| compound | symmetry | case | functional | result |
|---|---|---|---|---|
| orthorhombic CF₄ | Fdd2, No. 43 | - | GLLB-SC | electron band mass 0.75 m_0 |
| CaBeP2Te3Se3 | P1 | - | PET-MAD-S 1.6+D3(BJ) (machine-learned potential) | lowest optical phonon frequency at Γ (imaginary shown as negative) 53.02 cm^-1 |
| L12 Rh₃Ti | - | +1.2% biaxial strain in the (110) plane | MACE-MPA-0 (machine-learned potential) | total energy per atom referenced to zero strain 5.471 meV atom⁻¹; average in-plane stress (tensile positive) 4.980 GPa |
| GeSi12C | R3m | +0.5% biaxial strain in the (0001) plane | r2SCAN | unit-cell parameter a 3.783 Å; lattice parameter c 64.61 Å; density 2.623 g/cc; nearest-neighbor distance averaged over all atoms 2.267 Å; shortest Si–neighbor distance in the first coordination shell 1.911 Å; maximum first-shell bond length around silicon 2.396 Å |
| rhombohedral Bi₄Rh₃CoS₄ | R3, No. 146 | - | HSE06 | calculated band gap 0.9 eV |
| tetragonal Co₃CrV₄ | P4/mmm, No. 123 | - | PBEsol | ΔEf -0.1 eV/atom |
| rhombohedral Bi₄GaIn₃ | R-3m, No. 166 | - | PBEsol | V/N 29 Å³ per atom |
| monoclinic Pb₂Cs₂STe₂ | C2/m, No. 12 | - | r2SCAN | ΔEf -0.9 eV/atom |